At the LAK with a full core hole on r2SCAN geometries level, the mean spectrum of 32 random O atoms in amorphous InGaZnO_x (In/Ga/Zn molar ratio 3/1/2) (defect-free, 1 eV broadening, energy scale calibrated to ZnO's measured peak) (remark: not checked against measurements; a learned potential made the glass) shows a peak photoabsorption cross section in the single-peaked O K-edge spectrum of 0.88 Mb. According to harmonic transition-state theory on optB88-vdW//rev-vdW-DF2, the reaction CCCCC* → CCCC* + C* on Ni-terminated δ-Ni2Si(100) (axes b < a < c) (remark: the same calculation in rev-vdW-DF2 missed its lab check on barriers) has a log10 kf(200 °C) in s⁻¹ of -3.3, a log10 kf(300 °C) in s⁻¹ of -0.4, a log10 kf(400 °C) in s⁻¹ of 1.6 and a base-10 logarithm of the per-site reverse rate constant in s⁻¹ at 300 °C and unit coverages of 6.2. According to ωB97M-V//ωB97X-D3(BJ), gaseous CoCl2(PMe3) (name: dichloro(trimethylphosphine)cobalt) (remark: not checked against measurements) has an adiabatic ionisation energy of 8.20 eV, a vertical electron affinity EA_v of 1.48 eV, an electron affinity E(optimized neutral) − E(optimized anion) of 1.75 eV and a vertical detachment energy (VDE) of the anion of 2.05 eV. According to HISS, H interstitial near the amorphous Al₂O₃/amorphous InGa₃Zn₂O₈ interface (5.5 Å into the amorphous InGa3Zn2O8 from interface 2, bonded to 1 O at charge +1, bonded to 2 Ga at charge -1, Fermi level at the VBM of amorphous InGa3Zn2O8, against H2 molecules) (remark: one site in one model; not checked against measurements) has an E_f (q = +1) of -4.01 eV, an E_f (q = 0) of 2.32 eV and an E_f (q = -1) of 4.48 eV. At the DFT-r2SCAN level, a Ga atom (bonded to 5 O; to 4 O without the defect; 3.59 Å from the defect) at interstitial H (charge -1; as H on metal; nearest metals In at 1.9 Å, In at 1.9 Å, Ga at 3.2 Å, Ga at 3.2 Å and Zn at 3.3 Å) in low-density non-crystalline InGaZnO₄ (mass density 4.75 g/cm³) (remark: such values missed their lab check; a learned potential made the glass; usually not the lowest form at this charge; includes a lasting rearrangement of the glass) shows a ⁷¹Ga quadrupole coupling C_Q (eQV_zz/h) of 11.3 MHz and an asymmetry parameter η of the electric field gradient tensor of 0.76. According to ωB97M-V//ωB97X-D3(BJ), gaseous WSF2 (name: difluorosulfidotungsten) has a W 5d contribution to the orbital from which the electron is removed in vertical ionisation of 68 %, a W 6s contribution to the orbital from which the electron is removed in vertical ionisation of 28 % and a r.m.s. radius of the orbital that loses an electron on vertical ionisation of 1.4 Å. At the r2SCAN+rVV10 level, monoclinic P21/c Hf₀.₅Zr₀.₅O₂ with 18.8% cation-site Bi doping and 4.69% of O sites vacant for charge compensation (stress-free, one quasi-random Hf13Zr13Bi6O61 cell) shows a mean BEC of Bi of 4.43 e, a mean BEC of Hf of 5.24 e, a mean BEC of Zr of 5.28 e and a mean BEC of O of -2.68 e. At the rev-vdW-DF2 level, the reaction SiClF* → SiCl* + F* on Si-terminated Mo3Si(110) (remark: this method missed its lab check) shows an ETS − EIS, with the adsorbed reactant as initial state of 0.69 eV. According to PBE0-D3(BJ)//ωB97X-D3(BJ), dissociative electron attachment to gas-phase SeO₂Cl yielding Cl⁻ and SeO₂ (remark: not checked against measurements) has a thermochemical onset at 0 K of -2.65 eV. According to transition-state theory on optB88-vdW//r2SCAN+rVV10 (no better than guessing on published processes), the initial uptake of bis(ethylbenzene)molybdenum after the inhibitor aniline (100 Pa; a layer with a one-molecule gap in each cell wherever it stays) on bare TiN(100) versus amorphous Al₂O₃ with 7.2 OH per nm² (precursor at 10 Pa) (remark: r2SCAN+rVV10 missed its lab check on sticking probabilities; first steps on ideal surfaces, not a film's selectivity; one patch of a glass that a learned potential made; the limits are for a further step that takes 1 s or no time; the slab has a lower form; this approach missed its lab check on selectivity; uptake on TiN(100) is rough) has a lower bound of log10 of the TiN(100)-to-Al₂O₃ uptake-rate ratio at 150 °C of -12.9 and an upper end of the estimated range of log10 of the TiN(100)-to-Al₂O₃ uptake rate ratio at 150 °C of -5.9. At the B3LYP-D4/C-PCM level, the fourth transition state in the aqueous cleavage of the Si-N bond of Si(NH2)F2-NH2 (a cluster model of silicon nitride) by acid hydrolysis with H3O⁺ (3 further explicit waters, etchant at 1 mol/L, associative path; at this point: Si-O forms) shows a Si–N distance to the leaving group of 1.915 Å, an imaginary frequency (absolute value) of 98 1/cm, an internuclear distance of the nascent Si–O bond of 2.430 Å and a ∠(forming bond, bond to LG) of 88 °. At the r2SCAN on r2SCAN+rVV10 geometries level, an m-Hf₀.₅Zr₀.₅O₂ (1̄11) slab in vacuum (P21/c, 8 cation layers) (Hf and Zr in alternate planes, with 4 H2O taken up on each face per 44 Å² cell) (remark: not checked against measurements) shows an excess energy over the bulk monoclinic (P21/c) polymorph and free H₂O molecules at 0 K of -73.1 meV per cation. According to PBEsol on r2SCAN geometries, gallium on a ruthenium site at an antiphase domain boundary lying on (112) in RuAl in #221 (with a shift of 1/2[11-1], after sliding sideways from the ideal structure) (remark: not checked against measurements) has an E_seg at the site nearest the fault plane, negative for binding of -0.600 eV. According to RPA+rSE@PBEsol//r2SCAN+rVV10, NH₃ adsorbed on the (101̄0) face of β-Si₃N₄ carrying 4.5 × 10¹⁴ cm⁻² NH₂ and 4.5 × 10¹⁴ cm⁻² NH (coverage 0.76 per nm², intact) (remark: not checked against measurements) has an adsorption energy (negative if bound) of -0.37 eV. At the DFT-HSE06 level, wurtzite Al0.83Sc0.17N with Y on 2.08% of the cation sites (stress-free, one quasi-random Al39Sc8YN48 cell) (remark: this method missed its lab check) shows a theoretical Eg (counting any defect levels) of 5.08 eV. According to one-shot HSE06 on r2SCAN+rVV10 orbitals and geometries, a free-standing (111) film of 5 cation layers cut from monoclinic (P21/c) HfO2 (with 5 H2O taken up on each face per 49 Å² cell) (remark: not checked against measurements; some molecules are loosely bound and turn easily; sensitive to the arrangement of H; the k-mesh can miss a band edge) has an energy from the valence band maximum to the vacuum level (average of both surfaces) of 6.12 eV, an EA (average of both surfaces) of 0.41 eV and a theoretical Eg (counting any surface states) of 5.71 eV. According to scalar-relativistic PBE0, the titanium–zinc neutral-atom pair in isolation (lowest electronic state found, classical scattering by the repulsive part of the potential, by centre-of-mass energy) (remark: not checked against measurements) has a MTCS at 100 eV of 3.44 Å², a MTCS at 300 eV of 2.03 Å², a MTCS at 1000 eV of 1.05 Å² and a MTCS at 3000 eV of 0.543 Å². At the transition-state theory on r2SCAN+rVV10 level, a single W adatom on bare α-Al2O3(0001) (remark: this method missed its lab check on barriers; assumes that the spin changes freely along the path) shows a per-path rate constant for hopping in the lowest-barrier direction at 25 °C of 0.0075 s⁻¹, a per-path rate constant for hopping in the lowest-barrier direction at 100 °C of 7.2 s⁻¹, a per-path rate constant for hopping in the lowest-barrier direction at 250 °C of 18000 s⁻¹ and a per-path rate constant for hopping in the lowest-barrier direction at 400 °C of 1.4e+06 s⁻¹. At the ωB97X-D3(BJ) level, the gas-phase ligand exchange GaF3 + Al(CH3)3 → Ga(CH3)F2 + Al(CH3)2F shows an entropy of reaction at 298 K and 1 bar of 20.3 J/(mol K) and a zero-point energy correction to the reaction enthalpy of 3.4 kJ mol⁻¹. At the r2SCAN+rVV10 level, the reaction OH* + Hacac → acac* + H2O (Hacac = acetylacetone (enol)) on amorphous SiO₂ with a methylated surface, used as a model of SiOCH, having 2.8 Si-CH₃ and 1.4 OH per square nanometer (1.45 nm² cell) (remark: this method missed its lab check on barriers; a higher saddle may lie on the way; a lower path may exist; one patch of a glass that a learned potential made; the slab may have a lower form) shows an activation barrier relative to the adsorbed state of 1.32 eV and a transition-state energy relative to the separated reactants of 0.47 eV. According to DFT-r2SCAN, antiperovskite Ti₃InC (r2SCAN structure) has a ⟨vF⟩ of 2.79 ×10⁵ m/s. According to DFT-HSE06, a W interstitial defect in fluorite CaF₂ (with the pure elements as reservoirs) (remark: a lower state may be missing; a hybrid suits this metal reservoir poorly; not checked against measurements) has a formation energy (EF = Eg/2) of 6.16 eV, an energetically most favorable charge state, Fermi level halfway between VBM and CBM of 3 e, an E_form at the VBM (q = +4) of -11.59 eV, an E_form at the VBM (q = +3) of -8.01 eV, an E_form at the VBM (q = +2) of -3.27 eV and an E_form at the VBM (q = +1) of 4.08 eV. At the rev-vdW-DF2 level, the transition state for diffusion of O into the Al-terminated γ-TiAl(110) surface (indices of the four-atom cell, the most weakly bound atom of an adsorbed layer of 4.4 O atoms/nm² (3 per cell), with the others left on the surface, between its most stable site up to 2.15 Å deep and that 2.15 to 5 Å deep) shows a lower transverse-mode frequency of oxygen in the rigid-lattice approximation of 348 1/cm and an O vibrational frequency (higher of two transverse modes, frozen lattice) of 652 1/cm. At the r2SCAN-D4//ωB97X-D3(BJ) level, an intermediate of the gas-phase reaction RuCp2 + Si(NH2)4 → Ru(NH2)Cp + Si(NH2)3(cyclo[CHCHCHCHCH]) (singlet, with both the old and the new bonds; second reactant: a molecular model of an amino group; surface modeled: silicon nitride) (remark: not checked against measurements) shows an enthalpy minus the summed enthalpies of the isolated reactants, all at 298 K of 174.1 kJ mol⁻¹.